Relaxed structures from a DFT study of these cases:
- an O vacancy with added F near the interface of amorphous Al2O3 on β-Ga2O3(-201)
- an O vacancy near the interface of amorphous Al2O3 on β-Ga2O3(-201)

They can include metastable forms and reference structures, such as a clean host or a free molecule. Learned potentials proposed many of the starting structures, and made any amorphous part.

A periodic cell (Al48FGa60O161, charge +1), relaxed in r2SCAN:
270
Lattice="10.5862 0 0 0.3246 10.5813 0 0 0 25.3893" pbc="T T T"
Al 0.443 9.864 0.053
Ga 3.664 6.627 0.217
Ga 5.963 8.618 0.163
Ga 7.713 0.18 0.37
Ga 9.977 2.023 0.518
Ga 1.69 4.207 0.487
O 3.386 4.806 0.825
O 5.442 6.886 0.765
O 6.412 4.052 1.032
O 0.366 5.465 1.014
O 7.596 9.061 1.02
O 1.029 2.625 1.131
O 4.767 9.928 1.073
O 9.568 0.354 1.226
O 8.396 6.173 1.192
O 3.9 1.901 1.265
O 8.842 3.333 1.331
O 2.606 7.659 1.293
O 10.49 8.432 1.309
O 1.846 10.39 1.343
O 6.633 1.295 1.433
Ga 6.463 5.838 2.014
Ga 4.275 3.711 2.153
Ga 8.668 8.023 2.198
Ga 3.22 9.234 2.178
Ga 2.096 1.542 2.29
Ga 1.045 7.175 2.29
Ga 7.232 2.833 2.441
Ga 5.101 0.74 2.468
Ga 9.386 4.939 2.48
Ga 10.847 10.06 2.676
O 4.94 5.262 3.096
O 2.74 3.165 3.208
O 7.111 7.318 3.156
O 3.334 0.342 3.31
O 5.478 2.548 3.333
O 7.681 4.582 3.33
O 9.914 6.682 3.267
O 2.085 5.972 3.403
O 4.3 8.136 3.402
O 1.496 8.791 3.432
O 0.618 1.045 3.5
O 10.519 3.881 3.528
O 9.254 9.402 3.475
O 8.335 1.743 3.581
O 6.446 10.191 3.571
Ga 3.789 6.451 3.964
Ga 1.634 4.329 4.1
Ga 5.988 8.473 4.057
Ga 7.793 0.08 4.157
Ga 10.001 2.236 4.178
Ga 9.756 6.862 5.148
Ga 3.204 0.502 5.185
Ga 5.379 2.644 5.21
Ga 7.565 4.745 5.193
Ga 1.391 8.929 5.287
O 4.909 0.946 5.711
O 7.085 3.058 5.738
O 9.274 5.174 5.707
O 0.862 7.243 5.733
O 3.087 9.402 5.743
O 4.214 3.833 5.935
O 1.483 4.466 5.945
O 6.412 5.943 5.926
O 3.671 6.579 5.857
O 8.607 8.037 5.949
O 5.861 8.677 5.921
O 7.696 0.245 5.998
O 2.061 1.7 5.964
O 9.875 2.374 6.009
O 10.797 10.151 5.982
Ga 4.857 5.365 6.948
Ga 0.506 1.119 7.004
Ga 8.107 2.011 7.023
Ga 2.679 3.236 6.989
Ga 10.285 4.128 7.004
Ga 1.901 6.213 6.972
Ga 7.058 7.465 6.971
Ga 4.109 8.333 6.957
Ga 9.234 9.574 6.997
Ga 6.265 10.468 6.983
O 2.529 7.766 7.949
O 9.323 0.762 8.008
O 6.549 1.431 8.005
O 0.922 2.886 8
O 8.729 3.557 8.015
O 3.107 5.008 7.988
O 0.346 5.647 8.006
O 5.282 7.099 7.978
O 7.466 9.215 7.993
O 4.721 9.88 7.978
O 1.554 0.042 8.211
O 3.732 2.171 8.2
O 5.899 4.301 8.199
O 8.092 6.401 8.208
O 10.281 8.503 8.211
Ga 3.247 0.491 8.772
Ga 5.407 2.632 8.797
Ga 7.576 4.745 8.812
Ga 9.779 6.835 8.803
Ga 1.387 8.945 8.782
Ga 9.198 0.905 9.868
Ga 0.791 3.039 9.864
Ga 2.982 5.146 9.863
Ga 5.175 7.246 9.851
Ga 7.351 9.358 9.859
O 0.313 1.349 10.404
O 2.497 3.46 10.4
O 4.677 5.577 10.429
O 6.868 7.676 10.418
O 9.044 9.8 10.412
O 3.124 0.636 10.625
O 8.038 2.113 10.623
O 10.214 4.24 10.621
O 1.824 6.34 10.648
O 4.004 8.44 10.602
O 1.256 9.088 10.634
O 6.186 10.572 10.601
O 5.296 2.77 10.653
O 7.471 4.89 10.672
O 9.665 6.986 10.662
Ga 1.355 0.278 11.63
Ga 6.483 1.527 11.642
Ga 4.643 9.982 11.619
Ga 3.535 2.409 11.664
Ga 8.668 3.656 11.655
Ga 5.7 4.528 11.71
Ga 0.26 5.764 11.683
Ga 7.891 6.628 11.714
Ga 2.456 7.87 11.656
Ga 10.086 8.734 11.668
O 1.988 1.807 12.641
O 10.707 10.286 12.631
O 4.737 1.173 12.709
O 6.932 3.297 12.731
O 4.129 3.955 12.666
O 6.323 6.067 12.706
O 8.528 8.174 12.665
O 2.88 9.611 12.66
O 7.521 0.451 12.831
O 9.715 2.584 12.829
O 1.301 4.68 12.844
O 9.118 5.411 12.773
O 0.687 7.534 12.776
O 5.681 8.913 12.824
O 3.463 6.845 12.936
Ga 9.219 0.905 13.347
Ga 0.824 3.003 13.389
Ga 7.365 9.355 13.405
Ga 2.967 5.152 13.452
Ga 5.157 7.274 13.46
Al 2.795 9.743 14.428
Al 4.671 1.221 14.512
Al 6.883 3.388 14.525
Al 9.139 5.495 14.598
Al 0.564 7.649 14.589
O 4.453 10.163 14.939
O 6.299 1.769 15.001
O 1.297 0.251 15.147
O 8.536 3.873 15.088
O 0.189 5.982 15.111
O 2.17 8.244 15.146
O 9.082 1.001 15.185
O 0.738 2.922 15.217
O 5.664 4.536 15.202
O 7.263 9.504 15.246
O 2.88 5.06 15.261
O 8.013 6.684 15.31
O 5.332 7.383 15.306
O 3.528 2.319 15.352
O 9.989 8.767 15.383
Al 6.429 6.076 15.905
Al 1.861 1.724 16.001
Al 7.309 0.674 16.1
Al 4.06 3.909 16.092
Al 9.645 2.734 16.211
Al 5.561 9.066 16.154
Al 10.495 10.363 16.168
Al 1.358 5.173 16.437
Al 8.458 8.313 16.409
Al 2.351 8.321 16.946
O 5.653 0.142 17.066
O 0.108 1.379 17.123
O 7.976 2.237 17.112
O 10.473 4.185 17.174
O 8.734 10.207 17.221
O 1.512 6.801 17.336
O 6.749 8.104 17.326
O 3.955 9.061 17.257
O 2.64 4.19 17.428
O 6.922 5.264 17.388
O 2.608 1.044 17.541
O 1.035 9.451 17.459
O 5.086 3.537 17.667
O 9.306 7.222 17.694
Al 4.098 0.157 17.912
Al 6.965 3.432 18.088
Al 1.083 0.431 18.274
Al 8.195 5.979 18.349
Al 3.801 4.15 18.717
Al 0.325 7.478 18.654
Al 7.798 0.611 18.779
Al 10.212 4.138 18.901
O 8.458 4.293 18.989
Al 6.628 8.334 19.088
O 6.612 1.962 19.192
O 10.717 5.784 19.519
O 2.108 7.951 19.622
O 4.359 0.479 19.668
O 4.164 5.596 19.662
O 7.46 6.855 19.701
O 4.932 8.389 19.719
O 7.543 9.697 19.69
O 9.135 0.742 19.885
O 0.447 2.912 19.869
O 10.297 8.626 19.918
O 1.164 0.209 19.952
O 3.472 2.975 20.002
Al 3.615 7.22 20.096
Al 5.186 2.096 20.27
Al 1.927 3.1 20.817
Al 1.233 9.141 20.837
Al 9.051 9.671 20.838
Al 4.407 9.754 20.803
Al 10.529 1.313 20.885
O 5.775 3.755 20.981
Al 5.012 5.343 21.341
Al 0.33 5.873 21.253
Al 7.966 6.572 21.362
O 1.636 4.692 21.672
O 9.222 5.3 21.766
O 4.094 6.91 21.793
O 2.909 9.463 21.779
O 8.619 8.102 21.904
O 10.598 10.297 21.923
O 5.344 1.514 21.999
O 1.585 1.855 21.965
O 0.909 7.359 21.979
O 6.412 6.267 22.093
O 5.535 9.373 22.108
O 7.826 0.043 22.327
O 9.514 2.283 22.255
Al 6.166 0.127 22.741
Al 5.529 3.159 22.74
Al 8.774 3.809 22.722
O 4.25 4.446 22.785
Al 5.477 7.685 22.822
Al 9.282 0.7 23.231
Al 2.6 4.776 23.175
O 7.101 3.601 23.407
Al 8.615 8.368 23.643
Al 3.112 9.429 23.564
Al 1.739 1.721 23.686
Al 1.001 7.403 23.703
O 6.908 8.034 23.99
O 3.063 0.54 24.131
O 1.937 3.445 24.156
O 2.197 6.16 24.217
O 9.883 7.131 24.204
O 4.279 8.181 24.201
O 1.536 8.963 24.268
O 0.268 1.006 24.399
F 4.928 2.476 24.354
O 9.174 4.373 24.408
O 9.393 9.776 24.408
O 5.948 0.095 24.511
O 8.371 1.743 24.751
Al 4.477 0.926 25.217
Al 7.668 3.459 25.154
Al 9.563 5.824 25.302

A periodic cell (Al48FGa60O161, net moment 1 μB), relaxed in r2SCAN:
270
Lattice="10.5862 0 0 0.3246 10.5813 0 0 0 25.3893" pbc="T T T"
Al 0.461 9.911 0.025
Ga 5.969 8.639 0.133
Ga 3.66 6.644 0.218
Ga 9.891 2.197 0.331
Ga 7.813 0.138 0.399
Ga 1.674 4.222 0.446
O 3.363 4.844 0.81
O 5.438 6.916 0.76
O 7.596 9.071 1.016
O 0.953 2.662 1.081
O 0.39 5.506 1.062
O 8.388 6.109 1.135
O 4.764 9.931 1.081
O 9.583 0.452 1.164
O 6.643 1.448 1.234
O 3.889 1.893 1.206
O 8.613 3.335 1.184
O 6.146 4.03 1.172
O 2.597 7.692 1.268
O 10.485 8.489 1.297
O 1.849 10.425 1.302
Ga 6.421 5.873 2.029
Ga 4.32 3.772 2.094
Ga 2.057 1.589 2.232
Ga 1.033 7.184 2.247
Ga 8.681 8.031 2.188
Ga 3.19 9.258 2.191
Ga 5.058 0.796 2.456
Ga 7.227 2.881 2.536
Ga 9.352 4.991 2.469
Ga 10.832 10.104 2.63
O 2.736 3.204 3.127
O 4.92 5.305 3.139
O 7.108 7.348 3.13
O 3.311 0.377 3.287
O 5.479 2.514 3.345
O 7.67 4.611 3.339
O 9.88 6.726 3.251
O 2.06 6.019 3.411
O 4.285 8.172 3.401
O 1.488 8.829 3.401
O 9.249 9.442 3.444
O 0.619 1.069 3.478
O 10.488 3.9 3.478
O 6.459 10.236 3.488
O 8.336 1.747 3.559
Ga 3.765 6.489 3.981
Ga 5.981 8.517 4.029
Ga 1.625 4.349 4.055
Ga 7.788 0.092 4.167
Ga 10.005 2.255 4.163
Ga 9.743 6.889 5.14
Ga 3.182 0.52 5.163
Ga 5.363 2.646 5.223
Ga 7.553 4.769 5.212
Ga 1.371 8.957 5.256
O 4.892 0.944 5.706
O 7.077 3.07 5.727
O 9.269 5.196 5.698
O 0.847 7.275 5.729
O 3.065 9.424 5.74
O 4.206 3.849 5.936
O 1.469 4.481 5.918
O 6.398 5.965 5.934
O 3.652 6.607 5.875
O 8.593 8.064 5.943
O 5.853 8.709 5.903
O 7.679 0.264 5.998
O 2.047 1.718 5.956
O 9.861 2.392 5.997
O 10.779 10.173 5.974
Ga 4.843 5.384 6.949
Ga 0.496 1.134 6.993
Ga 8.097 2.029 7.023
Ga 2.664 3.255 6.975
Ga 10.28 4.146 6.991
Ga 1.889 6.235 6.962
Ga 7.044 7.489 6.965
Ga 4.089 8.353 6.954
Ga 9.225 9.591 6.995
Ga 6.247 10.481 6.985
O 9.311 0.779 8.009
O 6.535 1.449 8.005
O 0.91 2.901 7.996
O 8.721 3.576 8.011
O 3.092 5.02 7.986
O 0.34 5.662 8.002
O 5.274 7.122 7.979
O 2.519 7.78 7.963
O 7.454 9.231 7.996
O 4.707 9.89 7.986
O 1.536 0.064 8.218
O 3.715 2.191 8.203
O 5.886 4.319 8.206
O 8.08 6.423 8.212
O 10.265 8.524 8.221
Ga 3.232 0.508 8.77
Ga 5.393 2.649 8.797
Ga 7.568 4.763 8.811
Ga 9.772 6.849 8.802
Ga 1.376 8.961 8.783
Ga 5.169 7.253 9.848
Ga 9.194 0.912 9.867
Ga 0.786 3.046 9.857
Ga 2.975 5.153 9.857
Ga 7.346 9.364 9.86
O 0.305 1.359 10.418
O 2.488 3.47 10.413
O 4.668 5.586 10.44
O 6.86 7.684 10.432
O 9.037 9.809 10.427
O 3.118 0.642 10.632
O 8.036 2.115 10.637
O 10.211 4.242 10.633
O 4.002 8.442 10.62
O 1.252 9.095 10.643
O 6.184 10.575 10.615
O 5.29 2.776 10.662
O 7.466 4.896 10.68
O 1.822 6.342 10.664
O 9.661 6.992 10.669
Ga 1.352 0.281 11.634
Ga 6.479 1.53 11.645
Ga 4.639 9.985 11.622
Ga 3.529 2.413 11.667
Ga 8.664 3.659 11.658
Ga 5.695 4.532 11.713
Ga 0.257 5.766 11.685
Ga 7.888 6.632 11.718
Ga 2.454 7.873 11.661
Ga 10.083 8.737 11.672
O 10.707 10.287 12.645
O 4.733 1.174 12.719
O 1.987 1.807 12.654
O 6.928 3.3 12.742
O 4.128 3.955 12.68
O 6.322 6.067 12.72
O 8.527 8.174 12.678
O 2.877 9.613 12.672
O 7.513 0.456 12.848
O 9.708 2.59 12.846
O 9.116 5.414 12.783
O 0.685 7.536 12.787
O 5.674 8.918 12.842
O 1.294 4.685 12.861
O 3.457 6.85 12.955
Ga 9.216 0.906 13.348
Ga 0.821 3.004 13.392
Ga 7.362 9.356 13.41
Ga 2.965 5.153 13.458
Ga 5.156 7.274 13.467
Al 2.797 9.736 14.437
Al 4.671 1.215 14.517
Al 6.884 3.384 14.533
Al 9.14 5.491 14.602
Al 0.568 7.641 14.596
O 6.298 1.765 15.014
O 4.453 10.159 14.955
O 8.539 3.871 15.098
O 0.19 5.975 15.123
O 1.301 0.245 15.157
O 9.087 0.991 15.192
O 0.742 2.918 15.226
O 5.666 4.531 15.216
O 2.172 8.238 15.16
O 2.881 5.049 15.272
O 8.017 6.676 15.324
O 5.332 7.378 15.319
O 7.264 9.496 15.257
O 3.531 2.311 15.363
O 9.994 8.755 15.396
Al 6.432 6.073 15.92
Al 1.864 1.719 16.011
Al 7.315 0.666 16.105
Al 4.067 3.9 16.096
Al 9.649 2.726 16.215
Al 5.565 9.059 16.166
Al 10.505 10.354 16.17
Al 1.363 5.157 16.442
Al 8.466 8.296 16.418
Al 2.351 8.312 16.96
O 5.66 0.13 17.083
O 0.114 1.374 17.129
O 7.982 2.228 17.107
O 10.484 4.175 17.187
O 8.736 10.191 17.226
O 1.517 6.783 17.346
O 6.754 8.079 17.335
O 3.956 9.057 17.272
O 2.653 4.174 17.441
O 6.926 5.245 17.398
O 1.044 9.45 17.456
O 2.615 1.043 17.558
O 5.099 3.507 17.672
O 9.316 7.19 17.703
Al 4.105 0.153 17.928
Al 6.978 3.407 18.096
Al 1.085 0.422 18.281
Al 8.208 5.946 18.355
Al 3.82 4.118 18.723
Al 0.333 7.425 18.676
Al 7.806 0.566 18.789
Al 10.226 4.108 18.916
O 8.472 4.262 18.988
Al 6.637 8.285 19.101
O 6.629 1.931 19.201
O 10.725 5.745 19.554
O 2.112 7.911 19.623
O 4.38 0.462 19.693
O 4.188 5.565 19.663
O 7.478 6.811 19.716
O 4.932 8.347 19.712
O 7.552 9.65 19.689
O 9.156 0.696 19.871
O 0.479 2.88 19.863
O 10.304 8.586 19.913
O 1.18 0.172 19.953
O 3.521 2.959 20.032
Al 3.615 7.181 20.101
Al 5.224 2.079 20.302
Al 1.954 3.066 20.823
Al 1.231 9.101 20.842
Al 9.059 9.613 20.841
Al 4.404 9.711 20.788
Al 10.537 1.274 20.888
O 5.866 3.764 20.976
Al 5.042 5.329 21.336
Al 0.348 5.816 21.298
Al 7.998 6.5 21.381
O 1.695 4.657 21.68
O 9.249 5.237 21.824
O 4.101 6.87 21.795
O 2.913 9.425 21.765
O 8.648 8.036 21.912
O 10.605 10.241 21.907
O 1.591 1.818 21.955
O 0.913 7.324 21.991
O 5.429 1.551 22.05
O 6.424 6.25 22.089
O 5.542 9.349 22.08
O 9.506 2.209 22.223
O 8.149 10.553 22.292
Al 6.175 0.085 22.739
Al 5.709 3.217 22.725
O 4.343 4.411 22.806
Al 5.492 7.666 22.82
Al 8.932 3.739 22.884
Al 9.268 0.634 23.2
Al 2.678 4.746 23.183
Al 3.107 9.403 23.547
O 7.229 3.693 23.564
Al 1.752 1.709 23.676
Al 0.988 7.365 23.722
Al 8.638 8.288 23.659
O 6.919 8.002 23.982
O 3.083 0.528 24.096
O 2.1 3.386 24.159
O 2.208 6.131 24.2
O 9.873 7.038 24.222
O 4.284 8.176 24.178
O 0.256 1.009 24.348
O 1.534 8.945 24.252
O 9.8 4.159 24.373
O 9.425 9.712 24.385
F 5.313 2.477 24.48
O 6.208 10.578 24.488
O 8.279 1.615 24.621
Al 4.458 0.826 25.239
Al 7.087 2.959 25.306
Al 9.598 5.656 25.277

A periodic cell (Al48FGa60O161, charge +1), relaxed in r2SCAN:
270
Lattice="10.5862 0 0 0.3246 10.5813 0 0 0 25.3893" pbc="T T T"
Al 0.432 9.896 0.03
Ga 1.512 4.265 0.247
Ga 3.626 6.589 0.231
Ga 5.984 8.503 0.262
Ga 7.736 0.208 0.381
Ga 9.966 2.111 0.441
O 3.265 4.805 0.805
O 5.416 6.816 0.789
O 7.595 9.084 1.025
O 1.018 2.671 1.074
O 0.286 5.548 1.133
O 4.763 9.799 1.089
O 9.567 0.43 1.187
O 3.959 1.842 1.161
O 8.781 3.422 1.23
O 6.236 4.023 1.2
O 8.339 6.153 1.197
O 2.582 7.659 1.283
O 10.478 8.502 1.313
O 1.863 10.416 1.305
O 6.7 1.358 1.443
Ga 4.281 3.778 2.071
Ga 6.468 5.844 2.083
Ga 2.072 1.582 2.231
Ga 1.001 7.125 2.213
Ga 8.675 8.018 2.191
Ga 3.159 9.217 2.228
Ga 5.118 0.818 2.483
Ga 7.233 2.869 2.546
Ga 9.416 5.005 2.463
Ga 10.83 10.076 2.642
O 4.91 5.284 3.132
O 2.772 3.157 3.16
O 7.089 7.36 3.158
O 3.339 0.368 3.271
O 9.874 6.743 3.29
O 5.468 2.546 3.362
O 7.704 4.602 3.357
O 2.058 6.003 3.428
O 4.279 8.152 3.422
O 1.495 8.819 3.41
O 0.624 1.06 3.468
O 10.513 3.895 3.518
O 9.244 9.438 3.459
O 8.357 1.765 3.597
O 6.441 10.224 3.553
Ga 1.65 4.325 4.05
Ga 3.76 6.468 3.979
Ga 5.968 8.511 4.058
Ga 7.791 0.099 4.158
Ga 10.029 2.251 4.179
Ga 3.195 0.519 5.15
Ga 5.367 2.652 5.229
Ga 7.574 4.758 5.221
Ga 9.754 6.886 5.16
Ga 1.385 8.949 5.262
O 4.894 0.952 5.716
O 7.081 3.068 5.741
O 9.28 5.194 5.72
O 0.858 7.273 5.744
O 3.079 9.425 5.736
O 2.056 1.711 5.949
O 4.213 3.85 5.945
O 1.488 4.47 5.918
O 6.412 5.956 5.936
O 3.664 6.598 5.874
O 5.853 8.697 5.923
O 7.687 0.259 5.998
O 9.877 2.384 6.009
O 8.599 8.056 5.956
O 10.79 10.165 5.975
Ga 0.506 1.126 6.996
Ga 8.105 2.019 7.023
Ga 2.673 3.248 6.976
Ga 10.294 4.137 6.994
Ga 4.854 5.38 6.954
Ga 1.903 6.225 6.959
Ga 7.052 7.48 6.975
Ga 4.098 8.35 6.956
Ga 9.231 9.586 6.995
Ga 6.255 10.478 6.985
O 9.318 0.769 8.007
O 6.542 1.442 8.005
O 0.923 2.893 7.996
O 8.732 3.566 8.011
O 3.102 5.017 7.988
O 0.352 5.654 8.002
O 5.28 7.112 7.981
O 2.528 7.777 7.955
O 7.459 9.226 7.996
O 4.715 9.888 7.985
O 1.547 0.055 8.211
O 3.724 2.184 8.199
O 5.897 4.311 8.205
O 8.09 6.411 8.213
O 10.273 8.515 8.216
Ga 3.24 0.503 8.766
Ga 5.4 2.642 8.795
Ga 7.578 4.752 8.81
Ga 9.782 6.841 8.797
Ga 1.383 8.954 8.776
Ga 9.197 0.903 9.866
Ga 0.792 3.038 9.858
Ga 2.98 5.144 9.858
Ga 5.174 7.243 9.85
Ga 7.349 9.355 9.86
O 0.31 1.35 10.406
O 2.494 3.46 10.405
O 4.674 5.575 10.433
O 6.866 7.675 10.424
O 9.041 9.8 10.417
O 3.123 0.635 10.624
O 8.037 2.108 10.627
O 10.213 4.235 10.622
O 4.005 8.434 10.607
O 1.256 9.086 10.632
O 6.186 10.567 10.607
O 5.294 2.767 10.655
O 7.47 4.886 10.674
O 1.825 6.335 10.652
O 9.665 6.982 10.66
Ga 1.354 0.273 11.625
Ga 6.482 1.522 11.642
Ga 4.642 9.976 11.617
Ga 3.533 2.403 11.664
Ga 8.667 3.651 11.654
Ga 5.698 4.522 11.709
Ga 0.259 5.758 11.679
Ga 7.891 6.622 11.713
Ga 2.457 7.865 11.652
Ga 10.085 8.729 11.663
O 1.989 1.798 12.644
O 10.708 10.28 12.632
O 4.736 1.166 12.713
O 6.93 3.289 12.734
O 4.131 3.947 12.672
O 6.324 6.058 12.71
O 8.53 8.166 12.668
O 2.88 9.605 12.656
O 7.517 0.445 12.838
O 9.711 2.579 12.834
O 1.297 4.674 12.847
O 9.116 5.403 12.775
O 0.685 7.526 12.771
O 5.678 8.906 12.832
O 3.462 6.84 12.942
Ga 9.217 0.898 13.343
Ga 0.823 2.995 13.385
Ga 2.965 5.145 13.448
Ga 7.364 9.346 13.404
Ga 5.158 7.264 13.463
Al 2.796 9.729 14.421
Al 4.671 1.205 14.514
Al 6.885 3.373 14.526
Al 9.139 5.48 14.598
Al 0.56 7.634 14.58
O 4.45 10.148 14.943
O 6.299 1.756 15.009
O 8.536 3.859 15.096
O 0.189 5.968 15.109
O 2.167 8.228 15.132
O 1.296 0.226 15.153
O 9.08 0.985 15.184
O 0.739 2.897 15.214
O 5.67 4.521 15.216
O 7.264 9.486 15.25
O 2.879 5.037 15.259
O 8.016 6.667 15.32
O 5.337 7.366 15.313
O 3.529 2.299 15.362
O 9.988 8.749 15.383
Al 6.435 6.062 15.919
Al 1.858 1.701 16.002
Al 7.311 0.656 16.1
Al 4.064 3.892 16.089
Al 9.652 2.717 16.21
Al 5.568 9.044 16.157
Al 10.493 10.345 16.161
Al 1.363 5.161 16.435
Al 8.462 8.291 16.41
Al 2.346 8.302 16.924
O 5.648 0.119 17.069
O 0.108 1.355 17.121
O 7.986 2.218 17.121
O 10.49 4.165 17.171
O 8.737 10.192 17.222
O 1.518 6.787 17.326
O 6.759 8.085 17.341
O 3.947 9.033 17.251
O 2.659 4.189 17.436
O 6.924 5.26 17.412
O 2.601 1.02 17.547
O 1.026 9.419 17.465
O 5.104 3.513 17.672
O 9.31 7.21 17.701
Al 4.088 0.121 17.899
Al 6.988 3.425 18.091
Al 1.073 0.404 18.277
Al 8.205 5.972 18.374
Al 0.332 7.477 18.647
Al 3.832 4.159 18.708
Al 7.824 0.601 18.775
Al 10.235 4.128 18.901
O 8.481 4.283 18.988
Al 6.659 8.32 19.107
O 6.622 1.946 19.193
O 10.76 5.771 19.499
O 4.224 5.606 19.637
O 2.095 7.91 19.629
O 4.347 0.459 19.659
O 4.946 8.4 19.699
O 7.557 9.696 19.697
O 0.483 2.89 19.845
O 7.5 6.845 19.75
O 9.152 0.748 19.883
O 10.283 8.592 19.947
O 1.16 0.167 19.951
O 3.531 2.989 20.014
Al 3.633 7.225 20.059
Al 5.172 2.042 20.203
Al 1.954 3.074 20.798
Al 4.396 9.735 20.807
Al 10.547 1.303 20.887
Al 1.218 9.108 20.856
Al 9.041 9.68 20.87
O 5.885 3.798 20.976
Al 0.428 5.901 21.223
Al 5.087 5.418 21.302
Al 8.046 6.56 21.425
O 1.686 4.665 21.649
O 4.147 6.945 21.745
O 9.379 5.347 21.817
O 2.891 9.429 21.76
O 1.598 1.815 21.927
O 10.568 10.307 21.927
O 5.24 1.546 21.991
O 0.934 7.367 22.023
O 8.6 8.138 21.97
O 6.46 6.285 22.128
O 5.523 9.4 22.121
O 7.78 0.146 22.299
O 9.567 2.336 22.293
Al 5.42 3.196 22.555
O 4.287 4.511 22.725
Al 6.128 0.17 22.762
Al 5.485 7.703 22.838
Al 9.377 3.942 23.001
Al 9.251 0.738 23.219
Al 2.624 4.715 23.17
Al 3.043 9.3 23.538
Al 1.782 1.656 23.65
Al 8.596 8.332 23.726
Al 0.901 7.309 23.765
O 6.862 8.098 24.029
O 3.043 0.412 24.098
O 2.338 3.259 24.116
F 6.008 2.987 24.153
O 8.116 4.552 24.185
O 2.158 6.081 24.218
O 4.231 8.098 24.183
O 10.525 4.318 24.346
O 9.782 7.055 24.266
O 1.469 8.895 24.271
O 0.273 0.998 24.364
O 9.347 9.803 24.401
O 5.875 0.26 24.507
O 8.336 1.802 24.685
Al 9.398 5.558 25.191
Al 4.331 0.606 25.312
Al 7.396 3.351 25.29
